First-principles data

At the TM level, a neutral H interstitial in Hf4O (R-3) (calculated in a cell of 30 atoms) shows a calculated HOMO-LUMO gap of 0.000 eV.